## hexagonal Mg$_{3}$Pt in P6$_{3}$/mmc, hexagonal, (10$\bar{1}$0) surface plane, terminated by a half layer of Mg over Mg$_{2}$Pt
DFT-r2SCAN results
mean in-plane tensile surface stress: 2.1 N/m

## orthorhombic CaTaO$_{2}$N in Pmc2$_{1}$, orthorhombic, (0 1 0) surface plane, terminated by 2 O over O
DFT-r2SCAN results
mean in-plane tensile surface stress: 2.0 N/m

## monoclinic Pb$_{2}$UTeO$_{8}$ in P2$_{1}$/c, monoclinic, (0 1 0) surface plane, terminated by O over Pb
DFT-r2SCAN results
mean in-plane tensile surface stress: 0.3 N/m

## orthorhombic SrPdPt in Imma, orthorhombic, (1 0 1) surface plane, terminated by a half layer of Pt over Sr
DFT-r2SCAN results
mean in-plane tensile surface stress: 2.3 N/m

## hexagonal RuO$_{3}$ in P6$_{3}$22, hexagonal, (10$\bar{1}$2) surface plane, terminated by 2 O over Ru, 2 O and Ru
DFT-r2SCAN results
mean in-plane tensile surface stress: -2.8 N/m

## tetragonal Ba$_{4}$AuGa in P4/mmm, tetragonal, (1 0 1) surface plane, terminated by a half layer of AuGa over 2 Ba
r²SCAN+rVV10 results
mean in-plane tensile surface stress: -0.2 N/m

## trigonal SrZn$_{2}$N$_{2}$ in P$\bar{3}$m1, trigonal, (10$\bar{1}$1) surface plane, terminated by Zn over N
DFT-r2SCAN results
mean in-plane tensile surface stress: 1.8 N/m

## D019 WIr$_{3}$, (10$\bar{1}$1) surface plane, terminated by WIr over 2 Ir
DFT-r2SCAN results
mean in-plane tensile surface stress: 3.6 N/m

## hexagonal Y$_{6}$GaBi$_{2}$ in P$\bar{6}$2m, hexagonal, (10$\bar{1}$0) surface plane, terminated by Y over Bi
r²SCAN+rVV10 results
mean in-plane tensile surface stress: 0.5 N/m

## monoclinic Ba$_{2}$Cd$_{2}$Sb$_{3}$ in C2/m, monoclinic, (1 1 1) surface plane, terminated by Ba over Cd
r²SCAN+rVV10 results
mean in-plane tensile surface stress: 0.0 N/m

## ScRhGa2 in Cmcm, (001) surface, ending in Ga over ScRh
DFT-r2SCAN results
mean in-plane tensile surface stress: 2.6 N/m

## tetragonal CuZn$_{2}$GaS$_{4}$ in I$\bar{4}$2m, tetragonal, (1 0 1) surface plane, terminated by a half layer of Cu over S
DFT-r2SCAN results
mean in-plane tensile surface stress: -0.3 N/m

## La2Ti2O7 in P21, (10-1) surface, ending in O over O
DFT-r2SCAN results
mean in-plane tensile surface stress: 0.3 N/m

## YNiAl3 in Pnma, (100) surface, ending in Al over NiAl
DFT-r2SCAN results
mean in-plane tensile surface stress: 1.7 N/m

## Fe2NiPd in P4/mmm, (111) surface, ending in Fe2NiPd over Fe2NiPd
DFT-r2SCAN results
mean in-plane tensile surface stress: 1.9 N/m

## Mg2Cd2TeSe3 in C2, (30-1) surface, ending in Mg2Cd2TeSe3 over Mg2Cd2TeSe3
r²SCAN+rVV10 results
mean in-plane tensile surface stress: 0.2 N/m

## hexagonal Hf$_{5}$Si$_{3}$ in P6$_{3}$/mcm, hexagonal, (10$\bar{1}$1) surface plane, terminated by a half layer of Hf over Si
DFT-r2SCAN results
mean in-plane tensile surface stress: 2.5 N/m

## tetragonal Y$_{2}$BiO$_{2}$ in I4/mmm, tetragonal, (1 0 3) surface plane, terminated by O over Y$_{2}$Bi
DFT-r2SCAN results
mean in-plane tensile surface stress: 1.9 N/m

## L12 Fe$_{3}$Al in Pm$\bar{3}$m, cubic, (1 1 0) surface plane, terminated by a half layer of Fe over FeAl
DFT-r2SCAN results
mean in-plane tensile surface stress: 2.1 N/m

## orthorhombic Hg$_{4}$Te$_{3}$Se in Pmn2$_{1}$, orthorhombic, (1 1 0) surface plane, terminated by HgTe over HgTe and HgTe
r²SCAN+rVV10 results
mean in-plane tensile surface stress: 0.4 N/m

## CaSeO3 in P21/c, (100) surface, ending in O over Se
DFT-r2SCAN results
mean in-plane tensile surface stress: 1.1 N/m

## CuAu-I-type MnPd, (1 0 0) surface plane, terminated by a half layer of Mn over Pd
DFT-r2SCAN results
mean in-plane tensile surface stress: 1.6 N/m

## Magnéli phase V$_{8}$O$_{15}$, (0 0 1) surface plane, terminated by O over V$_{2}$O, O, O and O
DFT-r2SCAN results
mean in-plane tensile surface stress: -0.1 N/m

## Ge2Se3 in R-3m, (01-111) surface, ending in Se over Ge
r²SCAN+rVV10 results
mean in-plane tensile surface stress: 0.7 N/m